Task: estimate the DD-PBE0 on HSE06 geometries result for Ge on Y's site next to a vacancy of O in cubic Y2O3 (space group Ia-3) (charge -2, spin 1/2, on the Y site with 6 O at a mean 2.28 Å, about C1 symmetry, nucleus: Y with 5 O at 2.20 to 2.36 Å and 1 Ge at 2.94 Å, 2.94 Å from the atom with the most spin) (remark: the isotropic part lacks core polarization).
Answer: ⁸⁹Y isotropic hyperfine coupling constant -46.7 MHz and ⁸⁹Y dipolar hyperfine coupling constant T (A∥ = A_iso + 2T) -3.53 MHz